DFT results

trigonal BaGaSiH (P-3m1); a fit to the RPA's screening (on r²SCAN's bands); range-separation parameter μ: 1.20 Å⁻¹